CsCl-type NiAl(110) with one adsorbed Ta atom per cell, 93 Å² surface cell; r2SCAN + Boltzmann transport (remark: this method missed its lab check on pure metals); diffusivity of surface scattering, 1 - p (0 if perfectly specular) 0.633; direction-averaged (ρ − ρ_bulk)·d per surface of a thick film 8.76 μΩ cm nm; excess resistivity × film thickness per surface, thick-film limit, for current flow along [001] 5.95 μΩ cm nm; excess resistivity × film thickness per surface, thick-film limit, for current flow along [1-10] 11.59 μΩ cm nm; effective diffuse-scattering area per defect 39.8 Å²; rise in ρd above the clean-surface value, normalised to one defect per nm² 5.51 μΩ cm nm
a free-standing (101) film of 3 cation layers cut from tetragonal (P42/nmc) HfO2, indexed on a 3.6 × 3.6 × 5.2 Å cell, with 4 H2O taken up on each face per 45 Å² cell; LDA on r2SCAN+rVV10 geometries (remark: not checked against measurements); E_rel of the parent crystal (reference: bulk monoclinic P21/c) 114.6 meV per cation
the gas-phase dissociative ionization e⁻ + SiH2Et2 → SiHEt2⁺ + H + 2 e⁻; ωB97M-V//ωB97X-D3(BJ) (remark: not checked against measurements); thermochemical threshold E_th(0 K) 10.35 eV
tetragonal (P42/nmc) ZrO2 with Ge on 6.25% of the cation sites, clamped to the polar phase's (111) plane at +1% biaxial strain, in its own lowest orientation, one quasi-random Zr30Ge2O64 cell; r2SCAN+rVV10; effective coordination number of Ge 4.0; mean bond distance of Ge to its bonded neighbours 1.799 angstrom; effective coordination number of Zr 6.4; mean bond distance of Zr to its bonded neighbours 2.142 angstrom; effective coordination number of O 3.0; mean bond distance of O to its bonded neighbours 2.101 angstrom
wurtzite AlN with 8.33% B on the cation sublattice, the B atoms filling neighboring basal planes in turn, stress-free, Al44B4N48 cell, lowest unconstrained path found for polarization reversal in 48 formula units; r2SCAN+rVV10 (remark: not checked against measurements); polarization reversal barrier 88.1 meV per formula unit
gas-phase dissociative ionization e⁻ + SiCpH2 → SiCpH + H⁺ + 2 e⁻; ωB97M-V//ωB97X-D3(BJ) (remark: not checked against measurements); thermochemical threshold E_th(0 K) 15.49 eV
an In dangling bond (backed by two As and one O) with Si in place of the In near the interface of HfO2 on In-terminated InAs(001), 0.2 Å into the InAs from interface 1, the upper cation-terminated (001) face of InAs against HfO2; r2SCAN (remark: one site in one model; not checked against measurements); passivation reaction energy (negative if exothermic) exchanging atoms with Si and tetragonal In (Fermi level at mid-gap of InAs) 0.14 eV
N1 Ta1 in P-6m2, isolated [0001] wire in vacuum, 0.87 nm in diameter,, 16 atoms per repeat, as Ta8N8, 300 K, current along the wire; PBEsol on rescaled r2SCAN geometries (remark: not checked against measurements); ballistic conductance G_b with E_F shifted by -0.2 eV 5.70 G₀; ballistic conductance G_b with E_F shifted by -0.1 eV 5.94 G₀; ballistic conductance G_b with E_F shifted by +0.1 eV 6.90 G₀; ballistic conductance G_b with E_F shifted by +0.2 eV 7.14 G₀
diamond cubic Si in Fd-3m, Al–vacancy defect pair (AlSi–VSi), net spin 1 μB at charge 0 and 2 μB at charge -1; DD-r2SCAN (remark: the spin is unsure; from an extrapolated curve; such barriers missed their lab check, and real ones can be far lower); classical barrier to electron trapping by the defect in charge state 0, from configuration-coordinate curves 1.45 eV
gas-phase dissociation 2-C5F8 → C2F5 + CF3CC, parent molecule: octafluoro-2-pentyne; B2GP-PLYP-D3(BJ)//ωB97X-D3(BJ) (remark: not checked against measurements); 0 K bond dissociation energy 5.29 eV
single Sn atom adsorbed on clean orthorhombic NiSi(010) (Pnma axes, b shortest), including any reaction with the surface; r2SCAN+rVV10 (remark: this method missed its lab check; may include a change of the surface itself; it reacts with the surface, and a lower structure may well be missing; the thin slab distorts; the surface is metastable, as it has a lower form); adatom adsorption energy vs. free atom, sign chosen so that positive means bound 4.39 eV
a-SiO2 with a surface OH coverage of 4.1 per nm², reaction CHO2* + H2 → HCOOH + H* at a full inhibitor layer of HCOOH (bound by HCOOH + OH* → CHO2* + H2O; 4.1 per nm²), 1.45 nm² cell; rev-vdW-DF2//r2SCAN+rVV10 (remark: r2SCAN+rVV10 missed its lab check on layers' densities and losses; one patch of a glass that a learned potential made; the slab has a lower form); activation energy from the adsorbed state 1.13 eV; energy of the transition state with respect to the separated reactants 1.05 eV; ΔE_r for forming the adsorbed products from the non-interacting reactants 0.40 eV; ΔE, separated reactants → separated products 0.84 eV; by-product desorption energy 0.44 eV
a-Al2O3 with a surface OH coverage of 7.2 per nm², reaction WOCl4 → WOCl3* + Cl* (with one of the surface's O pulled off it and onto the W in the product's settled form), 1.11 nm² cell; HSE06-D3(BJ)//r2SCAN+rVV10 (remark: not checked against measurements; one patch of a glass that a learned potential made; other bonds change too; the slab has a lower form); annealed-surface reaction energy, separated reactants to adsorbed products -2.49 eV
bare Ru(0001), reaction [C2H5S]* + Ru(EtCp)2 → EtCp* + [C2H5S]Ru(EtCp) (Ru(EtCp)2 = bis(ethylcyclopentadienyl)ruthenium) at a full inhibitor layer of diethyl disulfide (bound by Et2S2 → 2 C2H5S*; 2.5 per nm²), 1.57 nm² cell, gas at 10 Pa; transition-state theory on rev-vdW-DF2//r2SCAN+rVV10 (remark: not checked against measurements; from a constrained structure, not a true saddle; the final products' energy is unknown; with estimated vibrations); log10(r_net / s⁻¹) per site at 150 °C, competing reactions neglected -42.3; log10(r_net / s⁻¹) per site at 250 °C, competing reactions neglected -34.5; log10(r_net / s⁻¹) per site at 350 °C, competing reactions neglected -29.2
interstitial O in amorphous In-Ga-Zn oxide (In:Ga:Zn = 1:4:1), at a site where it rests at charge 0 as a peroxide ion, with O bonded to Ga at 1.84 Å, Zn at 2.04 Å, and O bonded to In at 2.22 Å, Ga at 2.28 Å, Fermi level at the conduction band minimum, against ½O2; r2SCAN (remark: a learned potential made the glass; not checked against measurements, and a related check on crystals missed; a single hole may be bound too weakly; one site in one model; includes a lasting rearrangement of the glass; a lower form of another sort isn't counted; the holes would rather be in the valence band); charged-state formation energy (q = -1) -0.26 eV
otherwise H-covered 4H-SiC(000-1), reaction SiH3* → SiH2* + H* (decomposition of an adsorbed fragment; the group's H moves to a surface C atom that is two bonds from its site) at two neighbouring top atoms (C-SiH3 and bare C), 0.98 nm² cell; r2SCAN+rVV10; ZPE contribution to the activation energy -0.10 eV; ZPE correction to the reaction energy 0.03 eV
Ta-doped InGaZnO4 (R3m, 6.25% of Ga sites, 7.7×10²⁰ cm⁻³), crystal with Ga and Zn in separate layers, periodic array of neutral dopants, at the undoped r2SCAN lattice, no spin-orbit coupling; LAK on r2SCAN geometries (remark: the same calculation in HSE06 missed its lab check); calculated change in the gap between the host-like VBM and CBM on doping 0.031 eV
gaseous IrO2F2, name: difluorodioxoiridium; ωB97M-V//ωB97X-D3(BJ); O 2p AO contribution to the ionized MO (vertical ionization) 53 %; Ir 5d AO contribution to the ionized MO (vertical ionization) 40 %; F 2p AO contribution to the ionized MO (vertical ionization) 6 %; r_rms (ionized orbital, vertical ionization) 1.5 angstrom
amorphous Al2O3 film with Mo(110) top and bottom electrodes and 6.2 × 10¹⁴ cm⁻² of extra oxygen, O atom (bonded to 1 Al at 1.75 Å and 2 Mo at 2.01 to 2.20 Å; 1.7 Å into the amorphous Al2O3 from the electrode's outer plane) in a stack; r2SCAN ΔSCF (remark: atoms' shifts narrowly missed their lab check; one small model of the interface; the stack has a lower, rebuilt form; the shift's zero is unsure by a few tenths of an eV); ΔE_B(O 1s) relative to the a-Al2O3 average taken 3–5.5 Å from the metal electrode -1.85 eV
a-InGaZnO4, O atom (neighbours Ga at 1.90 Å (which has 5 O), Zn at 2.01 Å (5 O), In at 2.12 Å (6 O), Zn at 2.44 Å (4 O), In at 2.64 Å (6 O); 2.62 Å from the defect) at interstitial H (charge -1; as H on metal; nearest metals Zn at 1.6 Å, In at 2.1 Å, Zn at 2.8 Å, In at 3.0 Å and Ga at 3.3 Å); HSE06 ΔSCF on r2SCAN geometries (remark: not checked against measurements; a learned potential made the glass; usually not the lowest form at this charge; without the cell's charged background, about 0.2 eV higher per unit of positive charge); O 1s chemical shift in binding energy, referenced to the average of all O sites in the defect-free film -0.55 eV
the reaction AlH(dmap)* → Al(dmap)* + H* on Al-terminated θ-CuAl2(001), dmap: 1-dimethylamino-2-propoxide; rev-vdW-DF2 (remark: this method puts whole depositions too far uphill); reaction energy relative to isolated adsorbed species, without coadsorbate interactions 0.39 eV
P–Co pair (neutral atoms, isolated), lowest electronic state found, relative to the separate atoms; scalar-relativistic MP2 (remark: not checked against measurements); interaction potential at an internuclear distance of 0.5 Å 795.6 eV; interaction potential at an internuclear distance of 0.6 Å 459.6 eV; interaction potential at an internuclear distance of 0.7 Å 269.3 eV; interaction potential at an internuclear distance of 0.8 Å 151.9 eV; interaction potential at an internuclear distance of 0.9 Å 86.61 eV; interaction potential at an internuclear distance of 1 Å 50.11 eV
Zn_Al in RhAl(110) (Al/Rh-terminated, site depth 2.2 Å); rev-vdW-DF2; signed vertical distance of Zn above the clean slab's top atoms -2.22 angstrom; Δr(Zn) relative to the lattice site 0.03 angstrom; Zn–Rh NN distance 2.54 angstrom; Zn–Al NN distance 2.96 angstrom; AIM atomic charge q_Zn 0.39 e; maximum displacement of the host atoms 0.04 angstrom
w-Al0.67Sc0.33N:(Si,C) with Si substituting 8.33% of cations and C substituting 8.33% of anions, stress-free, one quasi-random Al28Sc16Si4C4N44 cell, single domain; r2SCAN (remark: not checked against measurements); piezoelectric coefficient e33 2.69 C/m²; piezoelectric coefficient e31 -0.76 C/m²; piezoelectric coefficient e15 -0.21 C/m²; e31,f -2.38 C/m²